Crystal	Space group	System	experiment	Functional	Result
Heusler Ru2SnZr	-	(001) plane strained biaxially by -1%	-	r²SCAN	computed E_gap 0.0 eV
tetragonal Be5Se2Te3	I-4m2	-	-	HSE06	formation energy -0.6 eV atom⁻¹
B3 magnesium sulfide	-	-	MgS (niningerite, Fm-3m): formation enthalpy = -348 kJ/mol, or -1.8 eV/atom (298.15 K)	r²SCAN	formation energy -1.7 eV atom⁻¹
rhombohedral SSbTi2	R3m	-	-	r²SCAN	a-axis length 3.566 Å; cell parameter along the c axis 19.35 Å; density ρ 5.832 g cm⁻³; average nearest-neighbour interatomic distance 2.517 Å